compound, symmetry, case, method, remark, core-level Se 3d binding-energy shift (relative to the perfect crystal) [eV]
2H-WSe2, P63/mmc, "O on Se's site next to interstitial H, 2H polytype, at the measured lattice, charge -1, atom: Se with 3 W at 2.52 Å, 3.3 Å from the defect", PBEsol ΔSCF on r²SCAN geometries, "such values missed their lab check, which had only other elements; less sure, as charge may have moved towards the hole", -0.48